First-principles data

fluorinated ZnO(10-10) (wurtzite, rearranged, with F) + 4.5 adsorbed HF per nm² (1.34 nm² supercell) was studied in r2SCAN+rVV10 (remark: a rebuilt layer, which a real surface needn't reach; from a provisional projection), where its mean ICOHP of the intact back bonds to Zn before the modification (lifted surface O bonded to 1 H of the added atoms) equals -1.99 eV and its mean ICOHP of the intact back bonds to Zn after the modification (lifted surface O bonded to 1 H of the added atoms) equals -2.14 eV.